DFT results

At the r2SCAN+rVV10 level, monoclinic gallium germanium telluride (GaGeTe) (C2/m, #12) (+0.75% uniaxial strain parallel to [100]) shows a volume of 27.8 Å³/atom.